Computed values

We ran HSE06 on a (10-10)-oriented LaPdHg surface [P-62m] (thickness t = 13.4 Å) and found that its workfunction is 3.06 eV.

When a (11-20)-oriented MgTi2C surface [R-3m] (thickness t = 4.6 Å) is calculated with PBEsol, the workfunction is 3.41 eV.

We ran HSE06 on a (010)-oriented La3Pt2Ge4 surface [C2/m] (thickness t = 8.7 Å) and found that its workfunction is 3.71 eV.

When a slab model of the (110) surface of Ta5W4Ru (about 9 Å thick, with copper in place of the outermost ruthenium) is calculated with HSE06, the workfunction is 4.85 eV.

When a (110)-oriented HfZr2Cu surface [P4/mmm] (thickness t = 4.4 Å) is calculated with mBEEF, the workfunction is 3.90 eV.

When the (110) surface of TiPt2Cu [P4/mmm] (9.1 Å film) is calculated with PBEsol, the workfunction is 4.85 eV.

When a (110)-oriented ZrTiC surface [C2/m] (thickness t = 12.2 Å) is calculated with PBEsol, the workfunction is 3.10 eV.

When a (100)-oriented PtPd8Zn2 surface [C2/m] (thickness t = 13.4 Å) is calculated with r2SCAN, the workfunction is 4.59 eV.

We ran HSE06 on the (001) surface of Mg8Ga [I4/mmm] (6.6 Å film) and found that its workfunction is 3.46 eV.

When a (10-10)-oriented Mo2GaC MAX phase surface [P6_3/mmc] (thickness t = 13.1 Å) is calculated with LDA, the workfunction is 4.47 eV.

When the (100) surface of Ag3In [I4/mmm] (8.3 Å film) is calculated with HSE06, the workfunction is 4.20 eV.

We ran r2SCAN on a (010)-oriented MnFe3Co surface [Cm] (thickness t = 7.9 Å) (remark: doubtful) and found that its workfunction is 4.64 eV.

When a (010)-oriented ScHf5C6 surface [C2/m] (thickness t = 9.8 Å) is calculated with r2SCAN+SOC, the workfunction is 3.73 eV.

When a slab model of the (11-20) surface of PtPdNi2 (about 8 Å thick, with iron in place of the outermost palladium) is calculated with r2SCAN, the workfunction is 4.39 eV.

When a (11-20)-oriented Ti4SiC2As surface [P-6m2] (thickness t = 4.6 Å) is calculated with r2SCAN, the workfunction is 3.76 eV.

We ran PBEsol on a (110)-oriented MgTaRu2 surface [Fm-3m] (thickness t = 8.8 Å) and found that its workfunction is 4.50 eV.

When a slab model of the (110) surface of Sr4Mg3Ag (roughly 11 angstroms thick, using the ordered phase's crystallographic axes, outermost strontium atoms replaced by barium) is calculated with AM05, the workfunction is 1.26 eV.

When a (101)-oriented Hf5NbRu4 surface [P4/mmm] (thickness t = 12.6 Å) is calculated with optB88-vdW, the workfunction is 3.99 eV.

We ran HISS+SOC on a (101)-oriented MoIr surface [P4/mmm] (thickness t = 8.9 Å) and found that its workfunction is 5.14 eV.

When a slab model of the (001) surface of Ta3GeSi5 (thickness ≈ 13 Å, indexed as {0001} in the underlying hexagonal cell, Pt substituted for the outermost Si) is calculated with WC, the workfunction is 4.76 eV.

We ran HSEsol on the (001) surface of MnP-type FeAs [Pnma] (8.9 Å film) (remark: not the ground state; doubtful) and found that its workfunction is 4.89 eV.

When the (010) surface of MgPd6Zn5 [Cmmm] (12.3 Å film) is calculated with r2SCAN+D3(BJ), the workfunction is 4.43 eV.

We ran r2SCAN on a (001)-oriented CeRu4Sn6 surface [I-42m] (thickness t = 14.6 Å) and found that its workfunction is 4.74 eV.

When the (110) surface of Y5Cu4Ga [P4/mmm] (9.7 Å film) is calculated with r2SCAN+D3(BJ), the workfunction is 3.35 eV.